r²SCAN run on orthorhombic MgAu2Sn (space group #63) finished: reflectance at a wavelength of 450 nm = 78 %, reflectance at a wavelength of 550 nm = 82 %, reflectance at a wavelength of 633 nm = 82 %, reflectance at a wavelength of 650 nm = 82 %
r²SCAN run on Sc4Pd2CuAu (space group R-3m) finished: reflectance at a wavelength of 450 nm = 24 %, reflectance at a wavelength of 550 nm = 37 %, reflectance at a wavelength of 633 nm = 57 %, reflectance at a wavelength of 650 nm = 60 %
r²SCAN run on Sr3Ga4Al2 (space group P-6m2) finished: reflectance at a wavelength of 450 nm = 40 %, reflectance at a wavelength of 550 nm = 37 %, reflectance at a wavelength of 633 nm = 51 %, reflectance at a wavelength of 650 nm = 51 %
r²SCAN run on tetragonal Y2PSe (space group #141) finished: reflectance at a wavelength of 450 nm = 22 %, reflectance at a wavelength of 550 nm = 17 %, reflectance at a wavelength of 633 nm = 6 %, reflectance at a wavelength of 650 nm = 6 %
r2SCAN+rVV10 run on GeIrS3 (space group P21/m) finished: reflectance at a wavelength of 450 nm = 35 %, reflectance at a wavelength of 550 nm = 41 %, reflectance at a wavelength of 633 nm = 39 %, reflectance at a wavelength of 650 nm = 38 %
r²SCAN run on PdCu2Zn (space group I-4m2) finished: reflectance at a wavelength of 450 nm = 57 %, reflectance at a wavelength of 550 nm = 63 %, reflectance at a wavelength of 633 nm = 70 %, reflectance at a wavelength of 650 nm = 70 %
r²SCAN run on orthorhombic HfMoAl (space group #74) finished: reflectance at a wavelength of 450 nm = 57 %, reflectance at a wavelength of 550 nm = 58 %, reflectance at a wavelength of 633 nm = 59 %, reflectance at a wavelength of 650 nm = 59 %
r²SCAN run on hexagonal HfZrAs2 (space group #186) finished: reflectance at a wavelength of 450 nm = 38 %, reflectance at a wavelength of 550 nm = 47 %, reflectance at a wavelength of 633 nm = 54 %, reflectance at a wavelength of 650 nm = 54 %
r²SCAN run on hexagonal NiZn5 (space group #189) finished: reflectance at a wavelength of 450 nm = 67 %, reflectance at a wavelength of 550 nm = 54 %, reflectance at a wavelength of 633 nm = 44 %, reflectance at a wavelength of 650 nm = 47 %
r²SCAN run on hexagonal Sn5Bi (space group #191) finished: reflectance at a wavelength of 450 nm = 88 %, reflectance at a wavelength of 550 nm = 84 %, reflectance at a wavelength of 633 nm = 80 %, reflectance at a wavelength of 650 nm = 82 %
r²SCAN run on Sr2MgAu4Ga3 (space group P-4m2) finished: reflectance at a wavelength of 450 nm = 64 %, reflectance at a wavelength of 550 nm = 68 %, reflectance at a wavelength of 633 nm = 71 %, reflectance at a wavelength of 650 nm = 71 %
r2SCAN+rVV10 run on monoclinic Ag2Br4Cl (space group #12) finished: reflectance at a wavelength of 450 nm = 25 %, reflectance at a wavelength of 550 nm = 22 %, reflectance at a wavelength of 633 nm = 22 %, reflectance at a wavelength of 650 nm = 21 %
r²SCAN run on NbPd6Au5 (space group Cmmm) finished: reflectance at a wavelength of 450 nm = 62 %, reflectance at a wavelength of 550 nm = 67 %, reflectance at a wavelength of 633 nm = 68 %, reflectance at a wavelength of 650 nm = 68 %
r²SCAN run on monoclinic HfCu3Zn (space group #11) finished: reflectance at a wavelength of 450 nm = 49 %, reflectance at a wavelength of 550 nm = 58 %, reflectance at a wavelength of 633 nm = 64 %, reflectance at a wavelength of 650 nm = 65 %
r²SCAN run on cubic ZrCoIrIn (space group #216) finished: reflectance at a wavelength of 450 nm = 48 %, reflectance at a wavelength of 550 nm = 47 %, reflectance at a wavelength of 633 nm = 42 %, reflectance at a wavelength of 650 nm = 41 %
r²SCAN run on NaBa2OsO6 (space group Fm-3m) finished: reflectance at a wavelength of 450 nm = 29 %, reflectance at a wavelength of 550 nm = 24 %, reflectance at a wavelength of 633 nm = 20 %, reflectance at a wavelength of 650 nm = 19 %
r²SCAN run on tetragonal Ti3Rh4Au (space group #123) finished: reflectance at a wavelength of 450 nm = 59 %, reflectance at a wavelength of 550 nm = 56 %, reflectance at a wavelength of 633 nm = 59 %, reflectance at a wavelength of 650 nm = 59 %
r²SCAN run on Ca2Rh2Zn3Ga (space group Cm) finished: reflectance at a wavelength of 450 nm = 57 %, reflectance at a wavelength of 550 nm = 58 %, reflectance at a wavelength of 633 nm = 59 %, reflectance at a wavelength of 650 nm = 60 %
r²SCAN run on orthorhombic ScWSi (space group #62) finished: reflectance at a wavelength of 450 nm = 48 %, reflectance at a wavelength of 550 nm = 51 %, reflectance at a wavelength of 633 nm = 49 %, reflectance at a wavelength of 650 nm = 49 %
r²SCAN run on orthorhombic LaYAlSi (space group #38) finished: reflectance at a wavelength of 450 nm = 48 %, reflectance at a wavelength of 550 nm = 44 %, reflectance at a wavelength of 633 nm = 45 %, reflectance at a wavelength of 650 nm = 46 %
r²SCAN run on orthorhombic Zr3Ni5 (space group #63) finished: reflectance at a wavelength of 450 nm = 55 %, reflectance at a wavelength of 550 nm = 60 %, reflectance at a wavelength of 633 nm = 60 %, reflectance at a wavelength of 650 nm = 60 %
r²SCAN run on GdAuPb (space group F-43m) finished: reflectance at a wavelength of 450 nm = 50 %, reflectance at a wavelength of 550 nm = 52 %, reflectance at a wavelength of 633 nm = 56 %, reflectance at a wavelength of 650 nm = 56 %
r²SCAN run on La2Pd6P (space group R-3m) finished: reflectance at a wavelength of 450 nm = 46 %, reflectance at a wavelength of 550 nm = 47 %, reflectance at a wavelength of 633 nm = 46 %, reflectance at a wavelength of 650 nm = 46 %
r²SCAN run on monoclinic YMg2Cu2 (space group #11) finished: reflectance at a wavelength of 450 nm = 55 %, reflectance at a wavelength of 550 nm = 59 %, reflectance at a wavelength of 633 nm = 64 %, reflectance at a wavelength of 650 nm = 64 %
r²SCAN run on orthorhombic CaWB4 (space group #55) finished: reflectance at a wavelength of 450 nm = 45 %, reflectance at a wavelength of 550 nm = 45 %, reflectance at a wavelength of 633 nm = 45 %, reflectance at a wavelength of 650 nm = 45 %
r²SCAN run on orthorhombic TaNb3Mo4 (space group #47) finished: reflectance at a wavelength of 450 nm = 56 %, reflectance at a wavelength of 550 nm = 53 %, reflectance at a wavelength of 633 nm = 57 %, reflectance at a wavelength of 650 nm = 58 %
r²SCAN run on monoclinic Pd4AuSn (space group #12) finished: reflectance at a wavelength of 450 nm = 51 %, reflectance at a wavelength of 550 nm = 59 %, reflectance at a wavelength of 633 nm = 62 %, reflectance at a wavelength of 650 nm = 62 %
r²SCAN run on Mg3Ag4Ga2 (space group C2/m) finished: reflectance at a wavelength of 450 nm = 74 %, reflectance at a wavelength of 550 nm = 69 %, reflectance at a wavelength of 633 nm = 66 %, reflectance at a wavelength of 650 nm = 66 %
r²SCAN run on monoclinic LiAg3Ru2O6 (space group #12) finished: reflectance at a wavelength of 450 nm = 34 %, reflectance at a wavelength of 550 nm = 33 %, reflectance at a wavelength of 633 nm = 33 %, reflectance at a wavelength of 650 nm = 32 %
r²SCAN run on LaAg3Si2 (space group C2/m) finished: reflectance at a wavelength of 450 nm = 49 %, reflectance at a wavelength of 550 nm = 46 %, reflectance at a wavelength of 633 nm = 46 %, reflectance at a wavelength of 650 nm = 46 %
r²SCAN run on rhombohedral Th2Fe17 (space group #166) finished: reflectance at a wavelength of 450 nm = 53 %, reflectance at a wavelength of 550 nm = 56 %, reflectance at a wavelength of 633 nm = 57 %, reflectance at a wavelength of 650 nm = 57 %
r²SCAN run on rhombohedral Na2TlIn6 (space group #166) finished: reflectance at a wavelength of 450 nm = 75 %, reflectance at a wavelength of 550 nm = 76 %, reflectance at a wavelength of 633 nm = 80 %, reflectance at a wavelength of 650 nm = 80 %